{"formula": "tetragonal rutile O2Sn", "case": "v(Sn) center, charge -2, spin 1, about Ci symmetry, nucleus: Sn with 6 O at 1.96 to 2.10 Å, 3.83 Å from the atom with the most spin, mean of 2 alike", "xc": "HSE06 hybrid DFT", "remark": "this charge is never the stable one; the isotropic part lacks core polarization", "isotropic ¹¹⁹Sn hyperfine coupling a [MHz]": 7.55, "axial ¹¹⁹Sn hyperfine coupling b (A∥ = a + 2b) [MHz]": -0.24}